Simulation summary

Crystal & Space group & System & experiment & Method & Remark & Result \\
\hline
TlSe-type In$_{0.5}$Ga$_{0.5}$Se & - & +1.6% strain applied along the [110] axis & - & DFT-r2SCAN & - & atomic volume 26.3 Å³/atom \\
Ti4MoGeSi2 & Imm2 & +2.4% biaxial strain in the (001) plane & - & OFR2 & - & average DOS within approximately ±0.2 eV of the Fermi level 0.613 states/eV per atom \\
ZrRhGa & P$\bar{6}$m2 & - & - & OFR2 & - & average DOS within approximately ±0.2 eV of the Fermi level 0.698 states/eV per atom; Fermi-surface average of v$_F$ 4.588 10⁵ m/s; energy per atom referenced to the P$\bar{6}$2m structure 99.99 meV per atom \\
ordered Mg$_{0.4}$Hg$_{0.4}$Zn$_{0.2}$Te & I$\bar{4}$m2 & +2% (001) biaxial strain, out-of-plane dimension fixed & - & DFT-r2SCAN & - & average electron effective mass 0.09 m0 \\
beta-indium(II) selenide & - & +2% strain applied along the [0001] axis & - & r2SCAN+D3(BJ) & - & average strain perpendicular to the loading direction -0.199 % \\
C2A (Ca$_2$Al$_2$O$_5$) & Immm & - & - & r2SCAN+rVV10 & - & computed band gap 2.70 eV \\
SrCd$_2$As$_2$ & P$\bar{3}$m1 & +1.6% [0001] uniaxial strain, lateral dimensions fixed & - & DFT-PBEsol & - & strain energy E$_s$ 1.342 meV per atom; tension-positive uniaxial stress 1.312 GPa \\
Hf$_3$Sn$_5$C$_4$S$_2$O$_2$ & Pm & - & - & DFT-PBEsol & - & heat of formation -0.44 eV per atom \\
CdHgS2 & Pna21 & - & - & DFT-HSE06 & - & a 7.241 Å; unit cell dimension b 8.354 Å; length of lattice vector c 6.808 Å; crystal density 6.083 g/cc; average nearest-neighbor distance 2.550 Å; min. Hg–1NN distance 2.561 Å \\
Pt$_4$Rh & I4/m & fixed Co$_4$Rh cell & - & DFT-r2SCAN & - & average nearest-neighbor distance 2.534 Å; average of the 12 shortest interatomic distances from the Pt site 2.546 Å \\
BeCdPb$_2$As$_4$ & I$\bar{4}$ & -2.4% strain applied along the [110] axis & - & PET-OMAD-S (machine-learned potential) & - & atomic volume 25.7 Å³/atom \\
NpPt2Ge2 & I4/mmm & - & - & DFT-PBEsol & not the ground state & crystal density 14.41 g/cc; average nearest-neighbor distance 2.590 Å; a 4.103 Å; length of lattice vector c 10.57 Å; average of the 4 shortest interatomic distances from the Pt site 2.509 Å \\
CuCr2Se4 & Fd-3m & -2.25% uniaxial strain along [111] & unstrained CuCr2Se4 (spinel, Fd-3m): ordered moment = 2.8079 μB (for Cr, 4.2 K, B site) & LAK & - & average DOS within approximately ±0.4 eV of the Fermi level 0.301 states/eV per atom; spin polarisation of the electronic states near the Fermi level 48.79 %; largest atomic spin magnetic moment 3.045 Bohr magnetons \\
Hf$_2$PtSi$_2$ & C2/m & fixed Hf$_2$NiSi$_2$ cell & - & DFT-r2SCAN & - & average DOS within approximately ±0.2 eV of the Fermi level 0.427 states/eV per atom; G$_H$ 74.50 GPa; polycrystalline Young's modulus (Hill) 201.4 GPa; Poisson's ratio ν$_H$ in the Hill approximation 0.352; polycrystalline longitudinal sound velocity 4.992 km s⁻¹; polycrystalline transverse sound velocity 2.388 km s⁻¹ \\
TiNbNiAl5 & P2 & - & - & DFT-r2SCAN & - & crystal density 4.606 g/cc; average nearest-neighbor distance 2.664 Å; a 4.938 Å; unit cell dimension b 5.379 Å; length of lattice vector c 4.989 Å; angle between the a and c axes of the conventional cell 114.5 degrees \\
Ga$_5$B$_3$N$_7$As & P3m1 & - & - & rVV10 & - & atomic volume 11.1 Å³/atom \\
MgGaF$_5$ & C2/c & - & - & DFT-r2SCAN & - & average electron effective mass 0.57 m0 \\
Ba$_3$MoO$_6$ & C2/m & strained +6.75% in shear between [100] and [010] & - & PET-MAD-S 1.6 (machine-learned potential) & - & strain energy E$_s$ 3.009 meV per atom; shear stress 0.980 GPa \\
MnS & P42/mnm & - & - & DFT-PBEsol & - & net spin moment 0.00 Bohr magnetons per atom \\
TiPtSi & P-62m & - & - & optPBE-vdW & - & θ$_D$ from the mean sound velocity 395.6 K \\
Ga$_2$AlNSb$_2$ & P3m1 & - & - & DFT-r2SCAN & - & average DOS within approximately ±0.4 eV of the Fermi level 0.192 states/eV per atom \\
Zr$_3$IrCoNiAl$_3$ & P$\bar{6}$ & - & - & DFT-HSE06 & doubtful: it includes the strain energy of another functional's geometry & heat of formation -0.76 eV per atom \\
LaAgIn$_5$ & P4/mmm & - & - & DFT-HSE06 & - & heat of formation -0.35 eV per atom \\
Ba2SeH2 & I4/mmm & +0.8% uniaxial strain along [100] & - & DFT-r2SCAN & - & atomic volume 24.4 Å³/atom \\
WSe3O12 & C2 & -2% uniaxial strain along [001] & - & DFT-r2SCAN & - & strain energy E$_s$ 3.358 meV per atom; tension-positive uniaxial stress -5.194 GPa \\
Sr$_2$CoPd$_3$Ga$_4$ & P$\bar{4}$m2 & - & - & mBEEF & - & computed band gap 0.00 eV \\
CBrN & Imm2 & - & - & HSE06+D3 & - & atomic volume 25.7 Å³/atom \\
Sr3Sc2O7 & I4/mmm & - & - & SCAN+rVV10 & - & atomic volume 14.4 Å³/atom \\
Sc$_3$SbSe$_2$Te$_4$ & Pm & - & - & rSCAN & doubtful: it includes the strain energy of another functional's geometry & heat of formation -1.23 eV per atom \\
CoPd5 & C2/m & - & - & MACE-MPA-0 (machine-learned potential) & - & minimum optical phonon frequency ω$_{min}$ at the Γ point (imaginary modes negative) 73.52 cm^-1 \\
Ga$_4$NP$_2$Sb & P3m1 & - & - & mBEEF & - & heat of formation -0.14 eV per atom \\
Sc$_3$VRu$_4$ & R$\bar{3}$m & - & - & rSCAN & doubtful: it includes the strain energy of another functional's geometry & heat of formation -0.56 eV per atom \\